PbWF6 in I4/m; PBEsol; average volume per atom: 20.6 Å³/atom
RbLiH2Br2Cl2 in C2, +2.4% uniaxial strain along [010], other dimensions held; r2SCAN; reciprocal of the direction-averaged inverse hole effective mass: 1.638 m_0